Simulation summary

## K3Sr(PO4)2 in C2/m
r2SCAN shifted to the HSE06 gap results
refractive index n (λ → ∞): 1.82
ε_inf: 3.32
long-wavelength birefringence: 0.651
birefringence (λ = 589 nm): 0.680
energy at which direct absorption first reaches 1 per micrometre: 1.93 eV
computed onset energy in excess of the band gap Eg: 0.00 eV

## Sc2TiSi2 in P4/mbm
r²SCAN results
magnetization M: 0.00 Bohr magnetons per atom